MgNpO6Sc [P-31c, no. 163] | r²SCAN | calculated Eg (direct): 1.17 eV | calculated energy gap including spin-orbit interaction: 0.95 eV
Ca2NdBiO6 [R3] | HSE06 (remark: 4f levels left out) | calculated Eg (direct): 3.89 eV | calculated energy gap including spin-orbit interaction: 3.64 eV | calculated min. direct gap (incl. SOC): 3.91 eV
Cu3(SeO3)2Cl2 [P-1] | HSE06 | calculated Eg (direct): 3.17 eV
Ag2S6Sb2U [C2/m, no. 12] | HSE06 | calculated Eg (direct): 1.69 eV
F3Gd2N [Ibam, no. 72] | HSE06 | calculated Eg (direct): 4.13 eV
K2RuF8 [C2/m] | HSE06 | calculated Eg (direct): 3.56 eV
K2InCrF6 [Pmmn] | r²SCAN+U | calculated Eg (direct): 3.49 eV
CuS3Zr [P2_1/m, no. 11] | HSE06 | calculated Eg (direct): 1.00 eV
C7H7BrN2O [P2_1, no. 4] | r²SCAN+rVV10 | calculated Eg (direct): 4.00 eV
CsGdO3Zn [Cmcm, no. 63] | HSE06 | calculated Eg (direct): 4.52 eV
CdMgSeTe [R3m, no. 160] | HSE06 | calculated Eg (direct): 1.83 eV | calculated energy gap including spin-orbit interaction: 1.53 eV | calculated min. direct gap (incl. SOC): 1.53 eV
Ca2Ga2GeO7 [P2_1, no. 4] | HSE06 | calculated Eg (direct): 5.09 eV | calculated energy gap including spin-orbit interaction: 4.99 eV
AsAtTe [P3m1, no. 156] | HSE06 | calculated Eg (direct): 1.32 eV | calculated energy gap including spin-orbit interaction: 0.51 eV | calculated min. direct gap (incl. SOC): 0.70 eV
K4CrO4 [P-1] | HSE06 | calculated Eg (direct): 3.13 eV
Ce2Li3NaSe6 [C2/m, no. 12] | HSE06 | calculated Eg (direct): 1.44 eV | calculated energy gap including spin-orbit interaction: 1.33 eV | calculated min. direct gap (incl. SOC): 1.33 eV
C2H3AgN4 [C2/c, no. 15] | HSE06 | calculated Eg (direct): 4.89 eV | calculated energy gap including spin-orbit interaction: 4.85 eV
C16H30N2O4 [C2, no. 5] | HSE06 | calculated Eg (direct): 6.65 eV | calculated energy gap including spin-orbit interaction: 6.64 eV
KNaO2Rb2 [Ibam, no. 72] | HSE06 | calculated Eg (direct): 3.21 eV | calculated energy gap including spin-orbit interaction: 3.21 eV
Ca3DySb3 [Cc, no. 9] | r²SCAN+rVV10 (remark: 4f levels left out) | calculated Eg (direct): 0.96 eV | calculated energy gap including spin-orbit interaction: 0.54 eV | calculated min. direct gap (incl. SOC): 0.76 eV
Br2IIn3 [I4/mmm, no. 139] | HSE06 | calculated Eg (direct): 1.26 eV | calculated energy gap including spin-orbit interaction: 1.21 eV | calculated min. direct gap (incl. SOC): 1.21 eV
Na2SrPuBr8 [P2/m] | r²SCAN+U | calculated Eg (direct): 0.62 eV | calculated energy gap including spin-orbit interaction: 0.63 eV
AuTaS3 [Pnma] | HSE06 | calculated Eg (direct): 0.96 eV | calculated energy gap including spin-orbit interaction: 0.92 eV | calculated min. direct gap (incl. SOC): 0.95 eV
Na3O6OsSr2 [C2/m, no. 12] | HSE06 | calculated Eg (direct): 2.99 eV
Ba4Cu2O9Sm2 [P-4n2, no. 118] | HSE06 (remark: 4f levels left out) | calculated Eg (direct): 3.63 eV